Simulation summary

ordered In2.5Ga0.5S4 (space group I-4), [110] axis strained uniaxially by -1% | HSE | electronic DOS in a window of about ±0.4 eV centered on the Fermi energy: 0.225 states/eV per atom | E(ε) − E(0): 0.549 meV/atom | applied uniaxial stress (σ > 0 for tension): -0.724 GPa
Mn3Pb (space group P4mm) | HSE | electronic DOS in a window of about ±0.4 eV centered on the Fermi energy: 0.389 states/eV per atom | Voigt–Reuss–Hill shear modulus: 35.95 GPa | Young's modulus (Voigt–Reuss–Hill average): 89.11 GPa | elastic modulus C11: 101.7 GPa | elastic modulus C12: 32.99 GPa | elastic modulus C13: 34.39 GPa
MnIr3 (space group P4/mmm), +0.75% biaxial strain parallel to (110) | WC (remark: not the ground state) | electronic DOS in a window of about ±0.4 eV centered on the Fermi energy: 1.009 states/eV per atom | highest spin moment of any atom: 2.354 Bohr magnetons
Mg2IrCu3 (space group R-3m) | BEEF-vdW | electronic DOS in a window of about ±0.4 eV centered on the Fermi energy: 0.427 states/eV per atom
Ca2NiRh (space group Immm) | r²SCAN | electronic DOS in a window of about ±0.4 eV centered on the Fermi energy: 0.503 states/eV per atom | ω_max(Γ) of the simulation cell: 242.2 cm^-1
Mg2PtRhCu4 (space group I4/mmm) | LDA | electronic DOS in a window of about ±0.4 eV centered on the Fermi energy: 0.342 states/eV per atom | ω_max(Γ) of the simulation cell: 357.3 cm^-1
La6BiPSe4 (space group C2/m) | WC | electronic DOS in a window of about ±0.4 eV centered on the Fermi energy: 0.513 states/eV per atom
TaVPt2 (space group Fmmm) | OFR2 | electronic DOS in a window of about ±0.4 eV centered on the Fermi energy: 0.736 states/eV per atom